vapor-phase addition of BCl3 to the tantalum complex Ta((CH3)3CN)(N(CH3)2)3 to form Ta(BCl2NC(CH3)3)(N(CH3)2)3Cl by ωB97M-V//ωB97X-D3(BJ) (remark: not checked against measurements; a lower saddle may exist) → relative enthalpy ΔH of the singlet TS in step 1 of 2 at 298 K (separated reactants as zero) -11.4 kJ mol⁻¹